Simulation summary

compound  space group  system  functional  remark  result
a-InGaZnO$_4$ at a low density of 4.75 g/cm³  -  O atom (neighbours Zn at 1.87 Å (which has 4 O), Zn at 1.99 Å (4 O), Zn at 2.06 Å (5 O), In at 2.24 Å (5 O)), defect-free, quenched sample 3, 1 eV broadening, energy scale calibrated to ZnO's measured peak  LAK with a full core hole on r²SCAN geometries  such values missed their lab check; a learned potential made the glass  E$_{onset}$ (O K-edge, σ = 0.25 Mb) 531.43 eV; centre of gravity of the oxygen K-edge X-ray absorption spectrum over 528–548 eV 538.71 eV; energy of the 1st of 3 peaks in the oxygen K-edge X-ray absorption spectrum 533.8 eV; O K-edge absorption peak energy (2nd of 3 peaks) 538.0 eV; photon energy at the 3rd of 3 O K-edge absorption maxima 542.6 eV
Si(100)-(2×1), with one H on each dimer atom  -  N atom (in C6H19AlN3; bonded to H, 2 C and Al) of reacted Al(NMe2)3 (turned into C6H19AlN3 (with H from the slab, on Si)), coverage 0.85 per nm²  r²SCAN ΔSCF on r²SCAN+rVV10 geometries  not checked against measurements; other products may be lower  N 1s BE shift referenced to N with 2 C and one Al as bonded neighbours in Al(NMe2)3 vapour 2.11 eV; initial-state part of the N 1s shift (relative to N bonded to 2 C and Al in gaseous Al(NMe2)3) 3.17 eV; final-state (screening) part of the N 1s shift (relative to N bonded to 2 C and Al in gaseous Al(NMe2)3) -1.06 eV
(101) surface of α-cristobalite SiO$_2$ with a single-silanol density of 4.9 nm⁻²  -  Mo atom (in C2H5Cl3Mo; bonded to C and 3 Cl, and to O of the surface) of the adsorbed product of the step O-MoCl4* + BEt3 → O-MoEtCl3* + BEt2Cl (earlier: MoCl5 binds at O-H and loses Cl as HCl), coverage 0.61 per nm²  r²SCAN+rVV10  the product may have lower forms  d_Mo-C 2.12 Å; d_Mo-Cl 2.31 Å; adsorbate–surface Mo–O bond length 1.81 Å; Δz above the uppermost heavy atom of the adsorbate-free surface 1.5 Å
surface reaction CH$_3$C(CH$_2$)C(CH$_2$)(CH$_3$)O_ads → CH$_3$C(CH$_2$)(O)C(CH$_2$)CH$_2$_ads + H_ads on single-crystal Ru(10$\bar{1}$1)  -  -  RPBE//rev-vdW-DF2  not checked against measurements  reaction energy E$_{rxn}$, non-interacting separate adsorbates -0.31 eV
monoclinic HfO$_2$  P2$_1$/c  Co interstitial defect (Co$_{i}$), net spin 2 μB at charge +1 and 1 μB at charge 0, in a metastable form at charge +1  r²SCAN  the host also self-traps holes; from an extrapolated curve; such barriers missed their lab check, and real ones can be far lower  ΔE$_b$ for hole capture, q = 0 (classical, from potential energy curves along the configuration coordinate) 2.00 eV
gas-phase dissociative ionization e⁻ + BH2(OMe) → BH2 + OCH3⁺ (rearranged) + 2 e⁻  -  -  ωB97M-V//ωB97X-D3(BJ)  not checked against measurements  E$_{th}$ (thermochemical, 0 K) 13.18 eV
GaN in the B4 (wurtzite) structure  -  (0001) film at -1% biaxial strain, uniform polarization reversal through the layered hexagonal structure  GGA-PBEsol  the same calculation in r2SCAN+rVV10 missed its lab check; real films switch at far lower fields  intrinsic switching field from the maximum slope of the energy path, forward 48.9 MV/cm; E$_c$,int from the path's maximum slope, backward direction 48.9 MV/cm
MoOBr$_2$ on Mo(111)  -  -  r²SCAN+rVV10//rev-vdW-DF2  the same calculation in rev-vdW-DF2 missed its lab check  adsorbate binding energy (negative = attractive) -6.98 eV; formation energy relative to Mo(s), HBr(g), H$_2$O(g) and H$_2$(g) -6.19 eV